First-principles data

Crystal & Case & Functional & Remark & Smallest-magnitude principal value of the ¹⁹⁵Pt hyperfine tensor [MHz] & Platinum-195 hyperfine interaction principal value of second-largest magnitude [MHz] & Principal component of A(¹⁹⁵Pt) with the largest absolute value [MHz] & Core-polarization contribution to the isotropic ¹⁹⁵Pt hyperfine coupling [MHz] \\
\hline
silicon-I & substitutional Se atom next to a substitutional Pt atom (Se_{Si}–Pt_{Si}), charge 0, spin 1, about C3v symmetry, nucleus: Pt with 3 Si at 2.31 to 2.32 Å and 1 Se at 2.50 Å, part of the defect and with the most spin & HSE06 hybrid DFT & transition-metal guests' couplings missed their lab check; the ground state is unsure; sensitive to the k-mesh; much of the isotropic part may be the PAW potential's error; rough, as it's sensitive to the k-mesh; the orbital term is left out, and may be large & -179 & -179 & -627 & -126 \\